Computed values

ZrNb<sub>2</sub>Mo<sub>3</sub> [P4/mmm] was studied in DFT (r2SCAN), where its phonon-limited in-plane resistivity ρ<sub>ab</sub> at 300 K equals 11.24 micro-ohm cm, its phonon-limited electrical resistivity ρ<sub>c</sub> at 300 K equals 17.05 micro-ohm cm, its electron-phonon coupling strength λ equals 0.625 and its conduction-electron mean free path at 300 K equals 5.885 nm. CaZnGe [P6<sub>3</sub>/mmc] was studied in DFT-PBEsol (remark: doubtful), where its phonon-limited in-plane resistivity ρ<sub>ab</sub> at 300 K equals 49.87 micro-ohm cm, its phonon-limited electrical resistivity ρ<sub>c</sub> at 300 K equals 213.3 micro-ohm cm, its electron-phonon coupling strength λ equals 0.218 and its conduction-electron mean free path at 300 K equals 21.49 nm. TiRh4Zn2Ga [P4/mmm] was studied in DFT (r2SCAN), where its phonon-limited in-plane resistivity ρ<sub>ab</sub> at 300 K equals 8.049 micro-ohm cm, its phonon-limited electrical resistivity ρ<sub>c</sub> at 300 K equals 6.713 micro-ohm cm, its electron-phonon coupling strength λ equals 0.094 and its conduction-electron mean free path at 300 K equals 31.83 nm. Ta<sub>4</sub>WNb [P4/mmm] was studied in DFT (r2SCAN), where its phonon-limited in-plane resistivity ρ<sub>ab</sub> at 300 K equals 13.09 micro-ohm cm, its phonon-limited electrical resistivity ρ<sub>c</sub> at 300 K equals 25.59 micro-ohm cm, its electron-phonon coupling strength λ equals 0.774 and its conduction-electron mean free path at 300 K equals 4.210 nm. Within DFT (r2SCAN), CaY<sub>2</sub>P [R-3m] is found to have a phonon-limited in-plane resistivity ρ<sub>ab</sub> at 300 K of 46.00 micro-ohm cm, a phonon-limited electrical resistivity ρ<sub>c</sub> at 300 K of 128.2 micro-ohm cm, an electron-phonon coupling strength λ of 0.273 and a conduction-electron mean free path at 300 K of 5.035 nm. Ga2Al2N3P [P3m1] was studied in DFT (r2SCAN) (remark: doubtful), where its phonon-limited in-plane resistivity ρ<sub>ab</sub> at 300 K equals 33.64 micro-ohm cm, its phonon-limited electrical resistivity ρ<sub>c</sub> at 300 K equals 38.07 micro-ohm cm, its electron-phonon coupling strength λ equals 0.142 and its conduction-electron mean free path at 300 K equals 50.64 nm. Within DFT (r2SCAN), Y<sub>3</sub>AsS<sub>2</sub> [P-3m1] (constrained to the Sc<sub>3</sub>AsS<sub>2</sub> lattice) is found to have a phonon-limited in-plane resistivity ρ<sub>ab</sub> at 300 K of 13.76 micro-ohm cm, a phonon-limited electrical resistivity ρ<sub>c</sub> at 300 K of 15.39 micro-ohm cm, an electron-phonon coupling strength λ of 0.340 and a conduction-electron mean free path at 300 K of 10.47 nm. Within DFT (r2SCAN), SrIrCoSi<sub>2</sub> [I-4m2] is found to have a phonon-limited in-plane resistivity ρ<sub>ab</sub> at 300 K of 22.43 micro-ohm cm, a phonon-limited electrical resistivity ρ<sub>c</sub> at 300 K of 12.86 micro-ohm cm, an electron-phonon coupling strength λ of 0.227 and a conduction-electron mean free path at 300 K of 12.04 nm. Within DFT (r2SCAN), NbIr2Cu [I4/mmm] is found to have a phonon-limited in-plane resistivity ρ<sub>ab</sub> at 300 K of 16.82 micro-ohm cm, a phonon-limited electrical resistivity ρ<sub>c</sub> at 300 K of 8.344 micro-ohm cm, an electron-phonon coupling strength λ of 0.349 and a conduction-electron mean free path at 300 K of 7.983 nm. Within DFT (r2SCAN), TaNiP [P-6m2] (remark: doubtful) is found to have a phonon-limited in-plane resistivity ρ<sub>ab</sub> at 300 K of 53.70 micro-ohm cm, a phonon-limited electrical resistivity ρ<sub>c</sub> at 300 K of 52.27 micro-ohm cm, an electron-phonon coupling strength λ of 0.200 and a conduction-electron mean free path at 300 K of 13.68 nm. HfPdGe [P-6m2] was studied in DFT (r2SCAN), where its phonon-limited in-plane resistivity ρ<sub>ab</sub> at 300 K equals 36.04 micro-ohm cm, its phonon-limited electrical resistivity ρ<sub>c</sub> at 300 K equals 16.05 micro-ohm cm, its electron-phonon coupling strength λ equals 0.432 and its conduction-electron mean free path at 300 K equals 7.598 nm. CaRu<sub>2</sub>GeAs [I4mm] (constrained to the SrRu<sub>2</sub>GeAs lattice) was studied in DFT (r2SCAN), where its phonon-limited in-plane resistivity ρ<sub>ab</sub> at 300 K equals 34.70 micro-ohm cm, its phonon-limited electrical resistivity ρ<sub>c</sub> at 300 K equals 27.54 micro-ohm cm, its electron-phonon coupling strength λ equals 0.368 and its conduction-electron mean free path at 300 K equals 5.415 nm.